{"formula": "cubic IrTe2 (001)", "sg": "Pa-3, No. 205", "case": "film 13.1 angstroms in thickness", "xc": "DFT (PBE)", "electronic DOS in a window of about ±0.2 eV centered on the Fermi energy [states/eV per atom]": 0.455}
{"formula": "Zr3TiO8", "sg": "I-42m", "xc": "DFT-LDA", "calculated band-gap energy [eV]": 3.32}